Computed values

When La on Hf's site next to Si on Hf's site in monoclinic HfO2 (P21/c) (in its lowest form at each charge) is calculated with HSE06 hybrid DFT (remark: not checked against measurements), the lowest principal value of the defect elastic dipole, q = -1, Fermi energy at the valence-band maximum (expansion positive) is 0.4 eV, the median eigenvalue of Pij for q = -1 and EF = Ev (positive = lattice expansion) is 19.2 eV and the highest principal component of the elastic dipole tensor, P_max (charge state -1, Fermi level at the valence band maximum, positive for expansion of the host) is 22.0 eV.

We ran ωB97M-V//ωB97X-D3(BJ) on gaseous Pt(CO)3(NMe3) (name: tricarbonyl(trimethylamine)platinum) (remark: not checked against measurements) and found that its IE_v is 7.95 eV, its adiabatic ionization potential is 7.19 eV, its adiabatic electron affinity (anion is a weakly bound complex of fragments) is 0.94 eV and its anion VDE (anion is a weakly bound complex of fragments) is 1.38 eV.

We ran r2SCAN on HSE06 geometries on the Ti–P complex (Ti_{Hf}–P_{Si}) in zircon-type hafnium silicate (charge 0, spin 1/2, about C2v symmetry, nucleus: O with 1 Si at 1.62 Å, 1 Hf at 2.10 Å and 1 Ti at 2.14 Å, 2.14 Å from the atom with the most spin, mean of 2 alike) (remark: the sign means little, as η is near 1) and found that its CQ(¹⁷O) is -2.60 MHz.

When an O atom (bonded to 3 In; to 3 In and 1 Zn without the defect; 3.31 Å from the defect) at interstitial H (charge -1; as H on metal; nearest metals Zn at 1.6 Å, In at 2.1 Å, In at 2.6 Å, In at 3.0 Å and In at 3.4 Å) in a-In–Ga–Zn–O with cation ratio In:Ga:Zn = 2:1:2 is calculated with HSE06 on r2SCAN geometries (remark: such values missed their lab check; a learned potential made the glass; usually not the lowest form at this charge), the electric quadrupole coupling constant C_Q of the O-17 nucleus is 5.37 MHz.

We ran PBEsol on HSE06 geometries on an Os atom occupying an Al lattice site (Os_{Al}) in sapphire (alumina) (charge +2, spin 3/2, about C3 symmetry, nucleus: Al with 6 O at 1.82 to 2.03 Å, 3.6 Å from the atom with the most spin, mean of 3 alike) (remark: the isotropic part lacks core polarization) and found that its ²⁷Al isotropic hyperfine coupling constant is 3.32 MHz and its ²⁷Al anisotropic hyperfine constant b (A∥ = a + 2b) is 0.74 MHz.

We ran PBE0-D3(BJ)//ωB97X-D3(BJ) on gaseous CrO3 (name: chromium trioxide) (remark: the double hybrid and the other functionals disagree) and found that its EA_ad is 3.90 eV.

We ran LAK on r2SCAN geometries on an O atom (bonded to 2 In and 2 Zn; 3.71 Å from the defect) at two interstitial H from a split H2 (charge 0; as one H on metal and a hydroxyl; the metals nearest to either H are In at 1.7 Å, Zn at 2.5 Å, Ga at 2.6 Å, In at 2.6 Å and Ga at 3.0 Å) in a-In–Ga–Zn–O with cation ratio In:Ga:Zn = 2:1:1 (remark: such values missed their lab check; a learned potential made the glass; the structure isn't a minimum in HSE06; the sign means little, as η is near 1) and found that its electric quadrupole coupling constant C_Q of the O-17 nucleus is -3.27 MHz.

When IrCl(CO)3* → IrCl(CO)2* + CO* on the (110) face of IrAl, Al/Ir-terminated, with 5.9 Cl nm⁻² preadsorbed (slab cell with a surface area of 1.02 nm²) is calculated with harmonic transition-state theory on optB88-vdW//rev-vdW-DF2 (remark: the same calculation in rev-vdW-DF2 missed its lab check on clean surfaces' barriers; the surface itself rearranges; the layer rearranges into a higher form than its reference, and a lower one may exist; may be too fast, as any rise to the separated fragments isn't counted; further bonds break past the saddle), the log10(sr) at 300 °C, with sr the reactive sticking coefficient without blocking by the layer is 0.0.